Calculated properties

crystal & case & functional & remark & site-averaged initial-state O 1s CLBE shift relative to the same sites without the defect [eV] \\
\hline
amorphous InGaZnO4 (cooled at 270 K/ps) & 12 non-hydroxyl O atoms (those within 4 Å of the defect) at interstitial H (charge -1; as a hydroxyl; nearest metals Zn at 2.2 Å, Zn at 2.3 Å, In at 2.5 Å, In at 2.6 Å and In at 2.7 Å) & r2SCAN & not checked against measurements; a learned potential made the glass; metals trap two of the electrons, and in HSE06 such forms are almost never as stable as charge +1; includes a lasting rearrangement of the glass; without the cell's charged background, about 0.2 eV higher per unit of positive charge & -0.17 \\